Calculated properties

crystal & system & method & remark & vertical charge transition level (charge 0 to -1) above the valence-band maximum of 4H-SiC [eV] & relaxation energy after the vertical transition from charge 0 to -1 [eV] & vertical charge transition level (charge -1 to 0) above the valence-band maximum of 4H-SiC [eV] & relaxation energy after the vertical transition from charge -1 to 0 [eV] & ΔQ between the relaxed geometries of charge states 0 and -1 [amu^½ Å] \\
\hline
trivalent carbon defect bonded to three silicon atoms near the interface of SiO2 on the polar faces of 4H-SiC & 0.9 Å into the 4H-SiC from interface 2, the C face, (000-1), of 4H-SiC against SiO2 & HSE06 hybrid DFT & one site in one model; this method failed its lab check & 2.48 & 0.61 & 1.25 & 0.62 & 1.3 \\